{"formula": "ScTeCl", "case": "sheet, on the lattice of GaTeCl", "xc": "HSE06", "calculated Eg (direct) [eV]": 2.884}
{"formula": "Bi2SeTe2", "case": "two-dimensional structure, in-plane uniaxial ε = -2%, ⊥ shortest lattice translation", "xc": "PBE", "effective mass of electrons [m0]": 0.10}